- Ga4TeSeS2, neutral antisite gallium on the tellurium sublattice in a sheet, supercell of 32 atoms: vdW-DF-C09 (remark: doubtful) electron work function 5.08 eV
- SnPbGe2(100) slab [No. 31], 6.6 Å slab: r2SCAN+D3(BJ) electron work function 4.82 eV
- Ti2Mo5(100) slab [No. 12], 9.8 Å slab: r2SCAN electron work function 3.79 eV
- HfRe2(10-10) slab [No. 194], 13.6 Å slab: PBEsol electron work function 4.14 eV
- LaNiGa2(100) slab [No. 65], 4.3 Å slab: PBE electron work function 3.39 eV
- silver subfluoride (Ag2F) [P-3m1], (10-10) surface, 7.6 Å film: PBE electron work function 4.70 eV
- costibite (CoSbS), (100)-oriented surface, 7.2 Å slab: PBE electron work function 4.67 eV
- ZnBi(001) slab [No. 61], 12.4 Å slab: PBEsol electron work function 4.14 eV
- Sn, (111) film, about 8 Å thick, with Ag for the outermost Sn: r2SCAN electron work function 4.15 eV
- Hf2CH [R-3m], (11-20) surface, 9.8 Å film: PBEsol electron work function 3.45 eV
- W3Mo(010) slab [No. 65], 6.7 Å slab: r2SCAN electron work function 4.87 eV
- TiVSi2(010) slab [No. 65], 4.2 Å slab: PBEsol electron work function 3.93 eV